First-principles data

Compound, System, Functional, Remark, "Energy change from the bare film (per pair of charges put on the faces, taking up H2O, negative if favorable) [eV]"
a free-standing (101) film of 8 cation layers cut from polar orthorhombic (Pca21) Hf0.5Zr0.5O2, "polar axis c, Hf and Zr in alternate planes, at -3% biaxial strain, with 1 × (OH⁻ added on the positive face and H⁺ added on the negative face) per 35 Å² cell", HSE06 on r²SCAN+rVV10 geometries, not checked against measurements; the bare film is only metastable, -3.338
"freestanding (011)-oriented HfO2 thin film 8 cation layers thick, cut from the ferroelectric orthorhombic Pca2_1 phase", "polar axis c, at -1.5% biaxial strain, with 1 × (OH⁻ added on the positive face and H⁺ added on the negative face) per 36 Å² cell", r²SCAN+rVV10, not checked against measurements; the bare film is only metastable, -3.958